Simulation summary

[r2SCAN-D4//ωB97X-D3(BJ)] the reactant complex of the gas-phase protolysis Ru(MeCp)2 + HCOOH → Ru(HCOO)(MeCp) + MeCpH, singlet; MeCpH: 1-methylcyclopentadiene (remark: not checked against measurements): enthalpy at 298 K relative to the separated reactants = -32.3 kJ/mol
[r2SCAN-D4//ωB97X-D3(BJ)] reactant complex of the gas-phase abstraction Ru(acac)3 + OH → Ru(CH3C(O)CHC(CH2)O)(acac)2 + H2O, triplet; acac: acetylacetonate (remark: not checked against measurements): enthalpy at 298 K relative to the separated reactants = -58.6 kJ/mol
[ωB97M-V//ωB97X-D3(BJ)] product complex of the gas-phase protolysis Hf(N(CH3)2)3Cp + HCOOH → Hf(N(CH3)2)3(HCOO) + CpH, singlet (remark: not checked against measurements): enthalpy at 298 K relative to the separated reactants = -60.6 kJ/mol
[ωB97M-V//ωB97X-D3(BJ)] post-reactive complex for In(CH3)2F + Al(CH3)3 → In(CH3)3 + Al(CH3)2F (ligand exchange, gas phase), singlet (remark: not checked against measurements): enthalpy at 298 K relative to the separated reactants = -162.8 kJ/mol
[r2SCAN-D4//ωB97X-D3(BJ) (ωB97X-V for some structures)] post-reactive complex for WH(O)F3 + AlH3 → WH2(O)F2 + AlH2F (ligand exchange, gas phase), singlet (remark: not checked against measurements): enthalpy at 298 K relative to the separated reactants = -223.6 kJ/mol
[ωB97M-V//ωB97X-D3(BJ)] the product complex of the gas-phase ligand exchange InF3 + Ga(CH3)3 → In(CH3)F2 + Ga(CH3)2F, singlet (remark: not checked against measurements): enthalpy at 298 K relative to the separated reactants = -281.0 kJ/mol
[PBE0-D3(BJ)//ωB97X-D3(BJ)] the reactant complex of the gas-phase silylation CoCl2 + Si2H6 → Co(SiH3)Cl + SiH3Cl, quartet (remark: not checked against measurements): enthalpy at 298 K relative to the separated reactants = -44.0 kJ/mol
[ωB97M-V//ωB97X-D3(BJ)] product complex of the gas-phase ligand exchange Rh(acac)(cod) + SiH2I2 → Rh(cod)I + SiH2IOC(CH3)(CHC(CH3)(O)), singlet; acac: acetylacetonate, cod: 1,5-cyclooctadiene (remark: not checked against measurements): enthalpy at 298 K relative to the separated reactants = -98.3 kJ/mol
[ωB97M-V//ωB97X-D3(BJ)] product complex of the gas-phase ligand exchange Cu(dmap)2 + AlCl3 → Cu(dmap)Cl + Al(dmap)Cl2, doublet; dmap: 1-dimethylamino-2-propoxide (remark: not checked against measurements): enthalpy at 298 K relative to the separated reactants = -330.4 kJ/mol
[r2SCAN-D4//ωB97X-D3(BJ) (ωB97X-V for some structures)] the reactant complex of the gas-phase ligand exchange WHBr4 + BH3 → WH2Br3 + BH2Br, doublet (remark: not checked against measurements; strong spin-orbit coupling is left out): enthalpy at 298 K relative to the separated reactants = -114.4 kJ/mol